Calculated properties

[DFT-PBEsol] KSrMgIn [F-43m]: lowest optical phonon at the zone centre (negative if imaginary) = 53.30 cm⁻¹
[DFT-HSE06] chalcopyrite CdGeP2 [I-42d], -0.5% biaxial strain in the (001) plane: lowest optical phonon at the zone centre (negative if imaginary) = 66.63 cm⁻¹